Compound, Space group, Case, Theory, Remark, Result
In3Al5N8, Cm, "Sc substituting for In (site 3 of 3), 1 in 9", HSE06, -, computed maximum gap around the Fermi energy 3.103 eV; computed E_gap (HOMO-LUMO) 3.103 eV
MnCs3I5, I4/mcm, -, PBEsol, -, largest local magnetic moment (spin contribution) 4.309 μ_B
HgZn5S4Te2, R3, "Cl substituting for S (site 1 of 2), 1 in 8", r2SCAN, -, net magnetic moment of the simulation cell (spin only) 0.967 μ_B; largest local magnetic moment (spin contribution) 0.282 μ_B
GeSi13, Imm2, "neutral V_Si defect (site 6 of 7), 70 atoms/cell", r2SCAN, -, "avg. 1NN radial relaxation around the defect (+ outward, − inward) -0.573 Å; largest host-atom relaxation distance 2.099 Å"
ZnPt2Sc, P4/mmm, "neutral V_Sc defect, 32 atoms/cell", PBEsol, -, D(E) averaged from about 0.4 eV below to about 0.4 eV above EF 0.312 states/eV per atom
In3Au2PtY3(10-10) surface, P-62m, 19.9 Å thick layer, HSE06, doubtful: it includes the strain energy of another functional's geometry, surface energy σ 1.42 J/m²
ZrYGe, I4/mmm, -, r2SCAN, -, D(E) averaged from about 0.4 eV below to about 0.4 eV above EF 0.978 states/eV per atom
Sc5CoAg4, P4/mmm, "(110) surface, 6.9 Å film", r2SCAN+rVV10, -, computed bandgap energy 0.00 eV
Ni5Co4Fe4, I4/m, -, PBEsol+DMFT, -, maximum PM-phase persistent d-shell moment 2.104 μ_B; maximum instantaneous local moment of a d shell 2.515 μ_B
CrW3Ta2N6, C2/m, -, PET-OMat-S (machine-learned potential), -, atomic volume 10.1 Å³/atom
MgPd2, Pnma, "(001) surface, 16.2 Å film", rev-vdW-DF2, doubtful: it includes the strain energy of another functional's geometry, surface energy σ 1.61 J/m²
Zn3Al, P4/mmm, "Cu substituting for Zn (next to 4 Al and 8 Zn), 1 in 24", HSE06, doubtful, substitution energy -0.26 eV